DFT results

[DFT-HSE06] (210)-oriented tetragonal ordered Mg0.2Cd0.8S surface [I-4], MgCd4S5 termination above MgCd4S5, from the bulk band edges: ionization potential (IP) = 6.73 eV
[DFT-HSE06] Cu3VSeS3 [R3m], (10-11) surface, ending in half a plane of Cu over 2 S, from the bulk band edges: ionization potential (IP) = 4.91 eV